With HSE, we obtain for the (110) surface of Hf4TiN5 [I4/m] (19.9 Å film) a WF of 2.6 eV.
With DFT-LDA, we obtain for the (11$\bar{2}$0) surface of Mn$_{2}$PbO$_{6}$ [P$\bar{3}$1m] (7.4 Å thick film) (remark: not the ground state) a WF of 6.2 eV.
With DFT-LDA, we obtain for the (010) surface of CuY$_{2}$Mg$_{2}$ [Ibam] (13.5 Å thick film) a WF of 3.2 eV.
Calculations on the (100) surface of Cu$_{2}$Nb [I4/mmm] (5.4 Å thick film) with r2SCAN+SOC yield a WF of 4.3 eV.
With r2SCAN+rVV10, we obtain for the (10$\bar{1}$0) surface of Ga$_{2}$Cu$_{3}$Y [P6$_{3}$/mmc] (10.6 Å thick film) a WF of 4.4 eV.
With r2SCAN+SOC, we obtain for the (110) surface of CuPt$_{2}$Ti [P4/mmm] (9.1 Å thick film) a WF of 4.8 eV.
With GGA-PBEsol, we obtain for the (001) surface of YAu2 [I4/mmm] (8.9 Å film) a WF of 4.8 eV.
With DFT-LDA, we obtain for the (001) surface of Sc2N [I41/amd] (9.5 Å film) a WF of 2.4 eV.
Calculations on a thin film exposing the (100) face of Sc$_{5}$SiSe$_{4}$ (~9 Å thick ({310} of the parent cubic lattice), outermost Se replaced by S) with HSE (remark: doubtful) yield a WF of 2.8 eV.
With HSE, we obtain for a thin film exposing the (110) face of GaZnSc$_{2}$ (t ≈ 9 Å, outermost Ga atoms replaced with Au) a WF of 3.8 eV.
With DFT-LDA, we obtain for the (10$\bar{1}$0) surface of In$_{3}$NiPt$_{2}$La$_{3}$ [P$\bar{6}$2m] (13.1 Å thick film) a WF of 3.1 eV.
Calculations on the (110) surface of NbY$_{4}$N$_{5}$ [I4] (15.8 Å thick film) with r2SCAN+SOC yield a WF of 2.4 eV.
Calculations on the (11-20) surface of BaCaAg2Zn2 [P-3m1] (4.7 Å film) with r2SCAN+SOC yield a WF of 3.2 eV.
With r2SCAN+rVV10, we obtain for the (110) surface of MnCr$_{2}$V [F$\bar{4}$3m] (10.0 Å thick film) (remark: doubtful: the run may have ended in a false, metastable or unconverged electronic or spin state) a WF of 4.8 eV.
With DFT-LDA, we obtain for N$_{O}$ (site 2 of 2) in a sheet of ScOI (substituted fraction x = 1/8) (remark: doubtful) a WF of 6.3 eV.
With r2SCAN+SOC, we obtain for the (100) surface of GeSiC [I4$_{1}$md] (10.0 Å thick film) a WF of 4.7 eV.
Calculations on the (010) surface of Fe$_{7}$Mn [Cmmm] (3.9 Å thick film) with GGA-PBEsol (remark: doubtful) yield a WF of 5.0 eV.
Calculations on the (010) surface of Rh$_{5}$RuY$_{6}$ [Cmmm] (14.3 Å thick film) with GGA-PBEsol yield a WF of 3.6 eV.
With r²SCAN, we obtain for the (010) surface of Ir6Zn5Ge [Cmmm] (12.7 Å film) a WF of 5.0 eV.
With MS-B86bl, we obtain for a thin film exposing the (001) face of AlW (t ≈ 11 Å, outermost Al atoms replaced with Ni) a WF of 4.0 eV.
Calculations on a (10-11) film of RuRh (about 9 Å thick ({20-21} on the underlying hexagonal axes), with Ni for the outermost Rh) with r²SCAN yield a WF of 4.7 eV.
Calculations on the (10-10) surface of Zr3PtCu2Al3 [P-62m] (22.7 Å film) with r2SCAN+SOC yield a WF of 3.3 eV.
Calculations on the (110) surface of Al$_{2}$CuNi [Fm$\bar{3}$m] (4.1 Å thick film) with GGA-PBEsol (remark: doubtful) yield a WF of 4.8 eV.
With GGA-PBEsol, we obtain for the (101) surface of HfSb$_{2}$ [I4/mcm] (4.5 Å thick film) a WF of 4.5 eV.